| formula | space group | case | method | remark | result |
|---|---|---|---|---|---|
| ordered Sr0.8Ca0.2O | I4/m, #87 | N dopant on an O site, 2b (0 0 0.5), allowed μ_i giving the lowest defect E_form | r²SCAN with HSE06 band edges | - | formation energy at the VBM for charge state +1 -0.21 eV; formation energy at the VBM for charge state 0 1.09 eV; formation energy at the VBM for charge state -1 3.67 eV |
| In0.125Al0.625Ga0.25As0.0625P0.4375Sb0.5/In0.5Al0.5As heterojunction, pseudomorphic on InP(001) | - | - | HSE06 with spin–orbit coupling | the electron barrier from the first layer into the second and hole barrier from the first layer into the second missed their lab checks | conduction-band edge of In0.5Al0.5As above that of In0.125Al0.625Ga0.25As0.0625P0.4375Sb0.5 -0.397 eV |